Computed values

- SiO2 on the {0001} faces of 4H-SiC (structural model 3), C atom (bonded to 3 Si at 1.78 to 1.79 Å; 3.1 Å from the defect's centre; 0.8 Å into the 4H-SiC from the interface at the C face (000-1) of 4H-SiC) at a C dangling bond (backed by three Si) with added F (charge -2; 0.1 Å into the 4H-SiC from the interface at the C face (000-1) of 4H-SiC) in a stack: DFT-HSE06 (remark: one small model of the interface) carbon partial atomic charge (IAO scheme, ground state) -1.19 e